Simulation summary

Within HSE06 hybrid DFT, a (100) slab of tetragonal Ti2RuSi2 in P4/mbm (6.1-Å-thick slab) (remark: doubtful: it includes the strain energy of another functional's geometry) is found to have a surface energy of 2.59 J/m².
Within MACE-MPA-0 (machine-learned potential), a (11-20) slab of rhombohedral Pb3SnO6 in R-3 (5.9-Å-thick slab) is found to have a surface energy of 0.42 J/m².
A sheet of In4Al3GaS6Se2 was studied in TPSS (remark: doubtful), where its electron affinity equals 4.12 eV.
Within r2SCAN meta-GGA, an In substitutional on Au (In_Au) (site 3 of 5) in tetragonal Au12Cu3Zn in P4/mmm (doped with 4.17% indium) (remark: doubtful) is found to have a density of states within about 0.4 eV of the Fermi level of 0.279 states/eV per atom.
A neutral As monovacancy (V_As) (site 1 of 4) in monoclinic BeAs2 in P2_1/c (supercell size: 48 atoms) was studied in HSE06 hybrid DFT, where its computed widest gap near the Fermi level equals 0.529 eV and its computed gap between filled and empty levels equals 0.000 eV.
Within r2SCAN meta-GGA, neutral In on the Mg site (In_Mg) in tetragonal MgHf4In5 in P4/mmm (pure-element reservoirs, 40-atom supercell) is found to have a formation energy of 0.66 eV.
Within DFT-LDA, monoclinic Zr4AsSe2S3 in C2/m is found to have a density of states within about 0.4 eV of the Fermi level of 0.425 states/eV per atom.
Ba6Mg6AsP5H6 in P31m was studied in vdW-DF-cx (remark: doubtful: it includes the strain energy of another functional's geometry), where its formation energy equals -0.93 eV per atom.
Within DFT-LDA, a neutral Pd monovacancy (V_Pd) in rhombohedral Mg4RhPd2Ag in R-3m (pure-element reservoirs, 32-atom supercell) (remark: doubtful: it includes the strain energy of another functional's geometry) is found to have a formation energy of 1.78 eV.
tetragonal YRhAl5 in P4/mmm was studied in PET-OMat-S (machine-learned potential), where its bulk modulus equals 91 GPa.
Within optB88-vdW, a Sr substitutional on La (Sr_La) in rhombohedral Ba2LaTaO6 in R-3 (1-in-4 replacement) (remark: doubtful: it includes the strain energy of another functional's geometry) is found to have a substitution energy of 3.22 eV.
The (11-20) surface of ScSH in P-6m2 (8.7 Å film) was studied in r2SCAN meta-GGA, where its ionization energy equals 5.40 eV.
A (11-20) slab of rhombohedral Li2HCl in R-3m (8.3-Å-thick slab) was studied in r2SCAN+D3(BJ), where its ionization energy equals 5.50 eV.
A thin (110)-oriented layer of hafnia (HfO2) (thickness ≈ 11 Å) was studied in DFT (PBEsol), where its ionization energy equals 5.69 eV.
rhombohedral NaGeP in R3m was studied in r2SCAN meta-GGA, where its computed widest gap near the Fermi level equals 0.893 eV and its computed gap between filled and empty levels equals 0.893 eV.
tetragonal MnFe2CuTe4 in P-42m was studied in AM05 (remark: not the ground state), where its magnetic moment equals 0.75 μB per atom.